Crystal; System; Method; Remark; Elastic stiffness coefficient c44 (Voigt notation) [GPa]; Elastic stiffness coefficient c55 (Voigt notation) [GPa]; Elastic stiffness coefficient c66 (Voigt notation) [GPa]
Hf0.5Zr0.5O2:Y (Pca2₁, 6.25% cation-site substitution, 1.56% of O sites vacant for charge balance); (001) thin film under +2% epitaxial strain, equal biaxial, one Hf15Zr15Y2O63 SQS supercell, single-domain, Cartesian 1 along the longest lattice vector of the polar cell, 3 along +P with fluorite as the zero of polarization; r2SCAN; not checked against measurements; 79; 54; 90
polar Pca2₁ ZrO2 with anion-site N at 3.12% and charge-compensating O vacancies at 1.56% of the O sites; film orientation: (111), biaxial strain: +2%, cell: Zr32O61N2, single domain, long axis: 1, polarization direction (fluorite reference): 3; PBEsol; not checked against measurements; 70; 63; 94
HfO2:Er (Pca2₁, 6.25% cation-site substitution, 1.56% of O sites vacant for charge balance); (001) thin film under 0% epitaxial strain, equal biaxial, one Hf30Er2O63 SQS supercell, single-domain, Cartesian 1 along the longest lattice vector of the polar cell, 3 along +P with fluorite as the zero of polarization; r²SCAN+rVV10; not checked against measurements; 92; 87; 126
polar o-ZrO2 with 6.25% of the cations replaced by Ti; (001) thin film under -3% epitaxial strain, equal biaxial, one Zr30Ti2O64 SQS supercell, single-domain, Cartesian 1 along the longest lattice vector of the polar cell, 3 along +P with fluorite as the zero of polarization; r²SCAN+rVV10; not checked against measurements; 91; 105; 154
polar o-Hf0.5Zr0.5O2 with 3.12% of the cations replaced by C; zero stress, single Zr16Hf15CO64 SQS, single domain, axis 1 ∥ long axis, axis 3 ∥ P (fluorite reference); PBEsol; not checked against measurements; 79; 81; 114
polar orthorhombic (Pca21) HfO2 with Sn on 3.12% of the cation sites and uncompensated vacancies on 3.12% of the O sites; stress-free, one quasi-random Hf31SnO62 cell, single domain, axis 1 the long one and 3 along the polarization as counted from fluorite; LDA; not checked against measurements; 90; 95; 126
polar orthorhombic (Pca21) HfO2 with Ce on 6.25% of the cation sites; (111) film at +3% biaxial strain, one quasi-random Hf30Ce2O64 cell, single domain, axis 1 the long one and 3 along the polarization as counted from fluorite; r²SCAN+rVV10; not checked against measurements; 81; 47; 98
La–Gd co-doped polar o-phase HfO2 (Pca2_1) with La on 6.25% and Gd on 6.25% of cation sites, compensated by vacancies on 3.12% of O sites; zero stress, single Hf28La2Gd2O62 SQS, single domain, axis 1 ∥ long axis, axis 3 ∥ P (fluorite reference); LDA; not checked against measurements; 63; 66; 88
Hf0.5Zr0.5O2:Al (Pca2₁, 6.25% cation-site substitution, 1.56% of O sites vacant for charge balance); (001) thin film under -3% epitaxial strain, equal biaxial, one Hf15Zr15Al2O63 SQS supercell, single-domain, Cartesian 1 along the longest lattice vector of the polar cell, 3 along +P with fluorite as the zero of polarization; r2SCAN; not checked against measurements; 75; 79; 128
polar orthorhombic (Pca21) ZrO2 with Ba on 6.25% of the cation sites and compensating vacancies on 3.12% of the O sites; stress-free, one quasi-random Zr30Ba2O62 cell, single domain, axis 1 the long one and 3 along the polarization as counted from fluorite; PBEsol; not checked against measurements; 77; 69; 92
ZrO2:Sr (Pca2₁, 6.25% cation-site substitution, 3.12% of O sites vacant for charge balance); zero stress, single Zr30Sr2O62 SQS, single domain, axis 1 ∥ long axis, axis 3 ∥ P (fluorite reference); LDA; not checked against measurements; 81; 76; 102
polar orthorhombic (Pca21) ZrO2 with Si on 6.25% of the cation sites and uncompensated vacancies on 1.56% of the O sites; stress-free, one quasi-random Zr30Si2O63 cell, single domain, axis 1 the long one and 3 along the polarization as counted from fluorite; r2SCAN; not checked against measurements; 78; 47; 88
Y–Ge co-doped polar o-phase ZrO2 (Pca2_1) with Y on 6.25% and Ge on 3.12% of cation sites, compensated by vacancies on 1.56% of O sites; zero stress, single Zr29Y2GeO63 SQS, single domain, axis 1 ∥ long axis, axis 3 ∥ P (fluorite reference); HSE06; not checked against measurements; 72; 62; 99
polar orthorhombic (Pca21) HfO2 with Y on 6.25% of the cation sites and Ta on 6.25% of the cation sites; (001) film at -2% biaxial strain, one quasi-random Hf28Y2Ta2O64 cell, single domain, axis 1 the long one and 3 along the polarization as counted from fluorite; PBEsol; not checked against measurements; 91; 100; 147
ZrO2:Ga (Pca2₁, 6.25% cation-site substitution, 1.56% of O sites vacant for charge balance); (111) thin film under -1% epitaxial strain, equal biaxial, one Zr30Ga2O63 SQS supercell, single-domain, Cartesian 1 along the longest lattice vector of the polar cell, 3 along +P with fluorite as the zero of polarization; PBEsol; "not checked against measurements; the polar phase is strongly distorted"; 51; 52; 66
Hf0.75Zr0.25O2:Ga (Pca2₁, 6.25% cation-site substitution, 1.56% of O sites vacant for charge balance); zero stress, single Hf23Zr7Ga2O63 SQS, single domain, axis 1 ∥ long axis, axis 3 ∥ P (fluorite reference); PBEsol; not checked against measurements; 74; 68; 106